Crystal, System, Functional, Remark, Result
isolated Si⁰–Ga⁰ atom pair, "lowest state identified, atoms colliding head-on, vs. initial relative kinetic energy", scalar-relativistic PBE0, not checked against measurements, turning-point distance for a collision energy of 1000 eV 0.4725 Å; turning-point distance for a collision energy of 3000 eV 0.315 Å
isolated Cl⁰–Sr⁰ atom pair, "lowest state identified, atoms colliding head-on, vs. initial relative kinetic energy", scalar-relativistic Hartree-Fock, not checked against measurements, turning-point distance for a collision energy of 1000 eV 0.537 Å; turning-point distance for a collision energy of 3000 eV 0.3624 Å
an isolated pair of neutral He and Ga atoms, "lowest electronic state found, head-on collision, by centre-of-mass energy", scalar-relativistic CCSD(T), not checked against measurements, turning-point distance for a collision energy of 1 eV 1.741 Å; turning-point distance for a collision energy of 3 eV 1.386 Å; turning-point distance for a collision energy of 10 eV 1.063 Å; turning-point distance for a collision energy of 30 eV 0.817 Å; turning-point distance for a collision energy of 100 eV 0.569 Å; turning-point distance for a collision energy of 300 eV 0.3747 Å
an isolated pair of neutral S and Pt atoms, "lowest electronic state found, head-on collision, by centre-of-mass energy", scalar-relativistic PBE0, not checked against measurements, turning-point distance for a collision energy of 300 eV 0.828 Å; turning-point distance for a collision energy of 1000 eV 0.593 Å; turning-point distance for a collision energy of 3000 eV 0.4179 Å
an isolated pair of neutral Cl and Ga atoms, "lowest electronic state found, head-on collision, by centre-of-mass energy", scalar-relativistic r2SCAN, not checked against measurements, turning-point distance for a collision energy of 1 eV 1.593 Å; turning-point distance for a collision energy of 3 eV 1.536 Å; turning-point distance for a collision energy of 10 eV 1.403 Å; turning-point distance for a collision energy of 30 eV 1.210 Å; turning-point distance for a collision energy of 100 eV 0.941 Å; turning-point distance for a collision energy of 300 eV 0.710 Å
isolated Cr⁰–Mo⁰ atom pair, "lowest state identified, atoms colliding head-on, vs. initial relative kinetic energy", scalar-relativistic MP2, "not checked against measurements; less sure, as one determinant describes the pair poorly", turning-point distance for a collision energy of 1000 eV 0.589 Å
isolated Al⁰–Co⁰ atom pair, "lowest state identified, atoms colliding head-on, vs. initial relative kinetic energy", scalar-relativistic MP2, "not checked against measurements; far from CCSD(T), as second order isn't enough", turning-point distance for a collision energy of 1 eV 1.486 Å; turning-point distance for a collision energy of 3 eV 1.423 Å; turning-point distance for a collision energy of 10 eV 1.278 Å
an isolated pair of neutral O and Ge atoms, "lowest electronic state found, head-on collision, by centre-of-mass energy", scalar-relativistic LDA, not checked against measurements, turning-point distance for a collision energy of 1000 eV 0.3976 Å; turning-point distance for a collision energy of 3000 eV 0.2545 Å
system of two uncharged Rb atoms in free space, "lowest state identified, atoms colliding head-on, vs. initial relative kinetic energy", scalar-relativistic Hartree-Fock, not checked against measurements, turning-point distance for a collision energy of 1000 eV 0.631 Å; turning-point distance for a collision energy of 3000 eV 0.4476 Å
isolated Ar⁰–Ga⁰ atom pair, "lowest state identified, atoms colliding head-on, vs. initial relative kinetic energy", scalar-relativistic PBE0, not checked against measurements, turning-point distance for a collision energy of 1000 eV 0.513 Å; turning-point distance for a collision energy of 3000 eV 0.3407 Å
an isolated pair of neutral C and Si atoms, "lowest electronic state found, head-on collision, by centre-of-mass energy", scalar-relativistic MP2, "not checked against measurements; less sure, as one determinant describes the pair poorly", turning-point distance for a collision energy of 1 eV 1.304 Å; turning-point distance for a collision energy of 3 eV 1.247 Å; turning-point distance for a collision energy of 10 eV 1.114 Å
isolated In⁰–W⁰ atom pair, "lowest state identified, atoms colliding head-on, vs. initial relative kinetic energy", scalar-relativistic MP2, "not checked against measurements; lacks spin-orbit coupling, which matters here", turning-point distance for a collision energy of 1 eV 2.158 Å; turning-point distance for a collision energy of 3 eV 2.013 Å; turning-point distance for a collision energy of 30 eV 1.526 Å; turning-point distance for a collision energy of 100 eV 1.234 Å
isolated Ne⁰–Pd⁰ atom pair, "lowest state identified, atoms colliding head-on, vs. initial relative kinetic energy", scalar-relativistic MP2, not checked against measurements, turning-point distance for a collision energy of 1000 eV 0.4847 Å; turning-point distance for a collision energy of 3000 eV 0.3178 Å
isolated Mo⁰–W⁰ atom pair, "lowest state identified, atoms colliding head-on, vs. initial relative kinetic energy", scalar-relativistic LDA, "not checked against measurements; lacks spin-orbit coupling, which matters here", turning-point distance for a collision energy of 1 eV 1.577 Å; turning-point distance for a collision energy of 3 eV 1.546 Å; turning-point distance for a collision energy of 10 eV 1.467 Å; turning-point distance for a collision energy of 30 eV 1.337 Å; turning-point distance for a collision energy of 100 eV 1.138 Å
isolated Mn⁰–Lu⁰ atom pair, "lowest state identified, atoms colliding head-on, vs. initial relative kinetic energy", scalar-relativistic MP2, not checked against measurements, turning-point distance for a collision energy of 100 eV 1.024 Å; turning-point distance for a collision energy of 300 eV 0.829 Å
an isolated pair of neutral Ca and Mn atoms, "lowest electronic state found, head-on collision, by centre-of-mass energy", scalar-relativistic ωB97M-V, not checked against measurements, turning-point distance for a collision energy of 1000 eV 0.4939 Å; turning-point distance for a collision energy of 3000 eV 0.3302 Å